1. O vacancy with added F near the interface of amorphous Al₂O₃ on β-Ga₂O₃(2̄01), 3.3 Å into the β-Ga2O3 from interface 1: HSE06 (remark: one site in one model; not checked against measurements) binding energy (positive if bound) relative to interstitial F 4.5 Å into the β-Ga2O3 (Fermi level at the VBM of β-Ga2O3) 4.69 eV, binding energy (positive if bound) relative to interstitial F 4.5 Å into the β-Ga2O3 (Fermi level at mid-gap of β-Ga2O3) 4.69 eV, binding energy (positive if bound) relative to interstitial F 4.5 Å into the β-Ga2O3 (Fermi level at the CBM of β-Ga2O3) 2.42 eV